Simulation summary

formula	space group	method	remark	highest zone-center phonon frequency [cm-1]
C10Br8N2	P2_1/c	rVV10	without LO-TO splitting	2078
La2Ni3MnSn4	P-4m2	PET-OMat-S (machine-learned potential)	not the ground state; without LO-TO splitting	220
Sn7Pb7Si2	P3m1	SevenNet-l3i5 (machine-learned potential)	doubtful: it relaxed to a cell whose proportions differ from the given one's by over 8%; without LO-TO splitting	289
SnTe2	P-3m1	PBEsol	without LO-TO splitting	147